HSE06 predicts that Mg2Cd3S4Se (space group R3m) has a calculated lowest direct band-gap energy E_dir of 2.124 eV.